First-principles data

Crystal; Symmetry; Case; Functional; Result
Mg2PdZn; P4/mmm; -; revPBE; calculated band gap 0.00 eV
MgZnO2; P3m1; Cu substituting for Zn, 1 in 9; PBE; "cell parameter a 3.303 angstrom; c 5.191 angstrom; mean dopant–neighbour distance over the 4 closest atoms 2.015 angstrom; change in cell volume per atom -0.134 %"